PBE run on Nb2CB in R-3m, on the lattice of Mo2CB finished: density of states within about 0.2 eV of the Fermi energy = 0.373 states/eV per atom, average band velocity magnitude at E_F = 5.201 10⁵ m/s
LDA run on trigonal Al3NiPt in P3m1 finished: density of states within about 0.2 eV of the Fermi energy = 0.203 states/eV per atom
revPBE run on trigonal CuGeSb2Se5 in P3m1 finished: density of states within about 0.2 eV of the Fermi energy = 0.458 states/eV per atom
PBE run on hexagonal TiN in P63/mmc, keeping the HfN lattice finished: density of states within about 0.2 eV of the Fermi energy = 0.493 states/eV per atom